First-principles data

Task: estimate the revTPSS result for MnFeS2O8 (C2/m).
Answer: magnetic moment 0.75 μ_B/atom

Q: What does PBEsol give for the (101) facet of RbFe2Bi2 (I4/mmm, #139) (10.5 Å film)?
A: The magnetic moment is 0.95 μ_B/atom.

Q: What does LDA give for the (110) surface of Co2PdNi2 (I4mm) (3.5 Å film)?
A: The magnetic moment is 1.09 μ_B/atom.

Task: estimate the PBE result for a (10-10) slab of tantalum hemicarbide (about 8 Å thick, with V for the outermost Ta).
Answer: magnetic moment 0.35 μ_B/atom